DFT results

Compound; Symmetry; System; Functional; Remark; Result
orthorhombic IrRhNiAg intermetallic; Cmm2; -; optPBE-vdW; -; "D(E) averaged from about 0.2 eV below to about 0.2 eV above EF 1.489 states/eV per atom; average electron speed at the Fermi level 2.842 10⁵ m/s; spin polarization near the Fermi level -11.96 %; maximum atom-resolved spin moment 0.476 Bohr magnetons"
trigonal CoCu intermetallic; P-3m1; at a pressure of 15 GPa; LDA+SOC; -; "D(E) averaged from about 0.2 eV below to about 0.2 eV above EF 0.782 states/eV per atom; maximum atom-resolved spin moment 1.490 Bohr magnetons; largest single-atom μ_orb (magnitude) 0.059 Bohr magnetons"
tetragonal RhNi3Al4 intermetallic; P4/mmm; -; DFT-LDA; -; D(E) averaged from about 0.2 eV below to about 0.2 eV above EF 0.501 states/eV per atom
Ba2CoO2Cl2; I4/mmm; on the lattice of Sr2CoO2Cl2; r2SCAN+rVV10; -; "D(E) averaged from about 0.2 eV below to about 0.2 eV above EF 0.087 states/eV per atom; spin polarization near the Fermi level -32.37 %; maximum atom-resolved spin moment 2.459 Bohr magnetons"
cubic indium aluminum oxide InAlO3; Pm-3m; -; GGA-PBEsol; doubtful; D(E) averaged from about 0.2 eV below to about 0.2 eV above EF 0.303 states/eV per atom
tetragonal Mg6SnAl intermetallic; P4/mmm; constrained to the Mg6GaAl lattice; HSE; -; D(E) averaged from about 0.2 eV below to about 0.2 eV above EF 0.340 states/eV per atom
tetragonal gadolinium gold silicide GdAu2Si2; P4/nmm; -; GGA-PBEsol; -; "D(E) averaged from about 0.2 eV below to about 0.2 eV above EF 0.371 states/eV per atom; spin polarization near the Fermi level -20.83 %; maximum atom-resolved spin moment 6.931 Bohr magnetons"
tetragonal Ca6Mg2CN; P4/mmm; at a pressure of 1 GPa; GGA-PBEsol; -; D(E) averaged from about 0.2 eV below to about 0.2 eV above EF 0.900 states/eV per atom